compound & case & theory & remark & result \\
\hline
adsorbate-free Ge(001)-(2×1) & reaction GeCl2(g) → GeCl2* (addition to dangling bonds; the Ge atom bridges the two sites) at neighbouring atoms of two dimers in one row (bare Ge and bare Ge), 2.56 nm² slab cell & r2SCAN+rVV10 & not checked against measurements; one of the step's bonds has already formed & binding energy before reaction (negative if bound) -0.98 eV \\
homolytic cleavage of the Pt–H bond in gaseous PtH & - & ωB97M-V//ωB97X-D3(BJ) & not checked against measurements; a ground state's spin is unsure & BDE(0 K) 3.43 eV \\
Mn-doped Σ9 (114)[1-10] symmetric tilt grain boundary of fcc Cu & one solute per 1.08 nm² of boundary area & r2SCAN & only its sign was checked against measurements & free-surface minus interface segregation energy per solute atom (Rice-Wang, negative = embrittling), with the solute at its as-cleaved surface site 0.08 eV; ΔW_sep per unit area, no solute redistribution after cleavage 0.01 J m-2 \\
Σ67 (972)[-111] symmetric tilt grain boundary in fcc Ir & - & r2SCAN & this method missed its lab check & grain boundary energy (γgb) 1.928 J m-2; Vxs/A 0.39 Å \\
a-InGaZnO4 at a low density of 4.75 g/cm³ & O atom (neighbours Zn at 1.90 Å (which has 5 O), In at 2.01 Å (4 O), In at 2.03 Å (5 O)), defect-free, melt-quenched sample 2 & r2SCAN & not checked against measurements; a learned potential made the glass & O 1s XPS binding energy shift (initial-state approximation) referenced to the mean of all O sites in the defect-free film -0.59 eV \\
product complex for the gas-phase ligand-exchange reaction RhCl(CO)2 + Zn(C2H5)2 → Rh(C2H5)(CO)2 + Zn(C2H5)Cl & singlet spin state & ωB97M-V//ωB97X-D3(BJ) & not checked against measurements & relative enthalpy ΔH at 298 K (isolated reactants taken as zero) -161.2 kJ mol⁻¹ \\
a-InGaZnO (In:Ga:Zn = 1:3:2) & O atom (neighbours Ga at 1.91 Å (which has 4 O), In at 2.14 Å (5 O), In at 2.14 Å (5 O), Zn at 2.43 Å (4 O); 2.69 Å from the defect) at an O vacancy holding one H (charge -1; as H on metal; the missing O was bonded to 1 In and 2 Ga; nearest metals Ga at 1.5 Å, Ga at 1.7 Å, In at 2.7 Å, Zn at 3.1 Å and In at 3.5 Å) & r2SCAN & not checked against measurements; a learned potential made the glass; metals trap two of the electrons, and in HSE06 such forms are almost never as stable as charge +1; without the cell's charged background, about 0.2 eV higher per unit of positive charge; with the core hole its sign may differ & O 1s XPS binding energy shift (initial-state approximation) referenced to the mean of all O sites in the defect-free film -0.38 eV; initial-state O 1s core-level binding energy shift relative to the same atom in the defect-free structure -0.85 eV \\
MoOBr2 on O-precovered Mo(110) (8.0 O/nm²) & simulation cell of 1.12 nm² in the surface plane & RPBE//rev-vdW-DF2 & the same calculation in rev-vdW-DF2 missed its lab check on clean surfaces & binding energy to the surface (negative if bound) -1.99 eV \\
the third intermediate in the aqueous cleavage of the Si-O bond of Si(OH)2F-OSiH3 (a cluster model of SiO2) by water & 3 further explicit waters, in pure water, associative path; at this point: adduct & ωB97M-V/SMD//B3LYP-D4 & - & Si-O Wiberg bond order (bond to the leaving group) 0.38; partial charge on the central Si from IAO population analysis 1.93 e; q_IAO(leaving O) -0.85 e \\
a-HfO2 with an OH site density of 6.7 sites/nm² & reaction [C2H5S]* + Hf(NMe2)4 → NMe2* + [C2H5S]Hf(NMe2)3 (Hf(NMe2)4 = tetrakis(dimethylamido)hafnium) at a full inhibitor layer of ethanethiol (bound by EtSH + OH* → C2H5S* + H2O; 3.3 per nm²), 1.19 nm² slab cell, gas phase at 10 Pa & transition-state theory on optB88-vdW//r2SCAN+rVV10 & not checked against measurements; from a constrained structure, not a true saddle; in the adsorbed product the ligand only bridges to the surface; one patch of a glass that a learned potential made; the products lie above the transition state; with estimated vibrations & log10 of the backward rate constant (s⁻¹) at 250 °C 8.1 \\
gas-phase reaction MnF → Mn + F & - & ωB97M(2)//PBE0-D3(BJ) & - & DH_298 (bond dissociation enthalpy) 450.2 kJ mol⁻¹ \\
amorphous GaZnO_x (Ga/Zn = 1/1) & nearest metal to an H on metal at an O vacancy holding one H (charge +1) & r2SCAN ΔSCF & not checked against measurements; a learned potential made the glass; without the cell's charged background, about 0.2 eV higher per unit of positive charge; some sites include a lasting rearrangement of the glass & ΔEB(Zn 2p) relative to the Zn average in the defect-free film (mean of 4 sites where the atom is Zn) 0.10 eV; Zn 2p XPS binding-energy shift from the element's average in the defect-free film (lowest of 4 sites occupied by Zn) -0.01 eV; Zn 2p core-level binding energy shift relative to the Zn average in the defect-free film (maximum over 4 sites where the atom is Zn) 0.29 eV \\